## tetragonal Zn2GeSiP4 in I-4
HSE06 results
calculated VBM–CBM gap: 1.91 eV

## tetragonal RhTi2Si2 in P4/mbm
HSE06 results
calculated VBM–CBM gap: 0.00 eV

## trigonal MoRuSi4C6 in P3m1
PET-OMat-S (machine-learned potential) results
elastic stiffness coefficient c44: 80.06 GPa
Poisson's ratio from the Hill-averaged bulk and shear moduli: 0.290
longitudinal sound speed in the polycrystalline material: 8.411 km/s
S-wave velocity of the polycrystalline material: 4.572 km/s
elastic Debye temperature θD: 681.2 K

## cubic CrBa2SbO6 in Fm-3m
HISS results
magnetization M: 0.30 μB/atom

## cubic Fe4ZrMg in F-43m
PBEsol+SOC results
magnetization M: 1.06 μB/atom

## monoclinic Al2Ag2Mg in C2/m, +1.2% biaxial strain in the (001) plane
PET-MAD-S 1.6 (machine-learned potential) results
softest optical mode frequency at q = 0 (negative if unstable): 72.86 cm^-1

## Cd4Hg2Se2TeS3 in C2, at 2 GPa
Stillinger-Weber (force field) results
remark: without LO-TO splitting
maximum zone-center phonon frequency (no LO-TO splitting): 367 cm^-1

## monoclinic ordered In0.625Al0.375Sb in Cm
HSE06 results
heat of formation: -0.24 eV per atom